NTi (Fm3̄m), Ru randomly substituted for Ti, Ti-site fraction 6%, overall site fraction 2.9/100 by PBEsol → typical Ru–Ru nearest-neighbor distance 4.53 Å, typical separation of Ru from its nearest Ti neighbour 2.86 Å, typical separation of Ru from its nearest N neighbour 2.12 Å, typical Ti–Ti nearest-neighbor distance 2.93 Å, typical separation of Ti from its nearest N neighbour 2.09 Å, typical N–N nearest-neighbor distance 2.95 Å